Q: What does DFT-r2SCAN give for Pb substituting for Ga (site 4 of 7) in Ga7N3P4 [Cm] (1 in 21)?
A: The lattice constant a is 6.250 Å, the lattice constant b is 3.608 Å, the lattice constant c is 20.83 Å, the mean distance from the doped site to its nearest neighbour is 2.193 Å and the change in volume per atom is 2.571 %.

Q: What does DFT-HSE06 give for a neutral vacancy on the silver sublattice in Pd2AgCu5 [I4/mmm] (32-atom cell)?
A: The density of states within about 0.4 eV of the Fermi level is 0.237 states/eV per atom.

Task: estimate the PET-OMAD-S (machine-learned potential) result for W4Mo3 (1 1 0) [C2/m] (13.0 Å film).
Answer: surface energy 3.56 J/m2

Task: estimate the DD-RSH-CAM result for ilmenite-type ZnTiO3 [R-3].
Answer: calculated widest gap near the Fermi level 6.083 eV and calculated gap between filled and empty levels 6.083 eV
Experimentally, it has a band gap of 3.1 eV.

Task: estimate the HSE12 result for a substitutional manganese impurity at the magnesium site in Mg2Sc6O [Fm-3m] (1 in 8).
Answer: net spin moment of the cell 0.629 μB and largest spin moment on one atom 4.470 μB

Q: What does DFT-r2SCAN give for a substitutional bromine impurity at the selenium site in ordered SnSe0.25Te0.75 [Cmmm] (1 in 4)?
A: The lattice constant a is 8.861 Å, the lattice constant b is 12.64 Å, the lattice constant c is 4.494 Å, the mean distance from the doped site to its 6 nearest neighbours is 3.270 Å and the change in volume per atom is 1.544 %.

Task: estimate the DFT-PBEsol result for Nb substituting for Mo in TiMoN2 [P63/mmc] (1 in 8).
Answer: density of states within about 0.4 eV of the Fermi level 0.411 states/eV per atom

Task: estimate the r2SCAN+D3(BJ) result for a substitutional gallium impurity at the tungsten site (next to 6 Se) in NbW3S2Se6 [Imm2] (1 in 6).
Answer: substitution energy 3.66 eV

Task: estimate the DFT-HSE06 result for Pd8CuGe2 [Immm] (remark: doubtful: it includes the strain energy of another functional's geometry).
Answer: energy of formation -0.47 eV/atom

Q: What does DFT-PBEsol give for α-LiAlO2 [R-3m]?
A: The static permittivity is 11.2.

Q: What does DFT-HSE06 give for α-lead dioxide (0 1 0) [Pbcn] (11.9 Å film)?
A: The calculated band gap is 1.18 eV.
In experiments on bulk PbO2 (β, P42/mnm), the optical gap is 1.7 eV.

Task: estimate the B1WC result for Rb2Na2Mg3CdBi4 [Fmm2].
Answer: calculated band gap 0.60 eV